Simulation summary

Calculations on Si_Ni in Ni2GeO4 in Fd-3m (1 out of 8) with GAM (remark: doubtful: the moment doesn't fit the electron count, so bands are partly filled on this k-mesh) yield a net spin moment of the cell of 13.88 μB and a largest spin moment on one atom of 1.516 μB.
Calculations on TeS2 in C2 with r²SCAN+D3(BJ) yield a lattice constant a of 7.916 Å, a lattice constant b of 4.185 Å and a lattice constant c of 4.904 Å.
Calculations on the (110) facet of CdSn4Se5 in I4/m (13.2 Å thick) with TM yield an electron affinity of 3.71 eV.
With rev-vdW-DF2, we obtain for Cl_Te in Zr6RuTe2 in P31m (1 out of 6) (remark: doubtful: it includes the strain energy of another functional's geometry) a substitution energy of 1.09 eV.
With HSEsol, we obtain for Nb substituting for Mo (6-fold site) in WMo9Ge6 in C2 (1 in 18) a density of states within about 0.4 eV of the Fermi level of 0.450 states/eV per atom.
With SCAN+rVV10, we obtain for Li_i⁰ in ordered Mg0.2Zn0.8Se0.8Te0.2 in Cm (30 atoms per supercell, pure elements as reference) (remark: doubtful: it includes the strain energy of another functional's geometry) a formation energy of 0.67 eV.
With PBEsol, we obtain for Sb_Mg in MgVO3 in Cmcm (12.5% Sb doping) a calculated gap between filled and empty levels of 0.178 eV.
Calculations on the (110) facet of Co8Si in I4/mmm (15.6 Å thick) with r²SCAN yield a density of states within about 0.2 eV of the Fermi level of 0.647 states/eV per atom, a spin polarisation near the Fermi level of -52.54 % and a largest spin moment on one atom of 1.923 μB.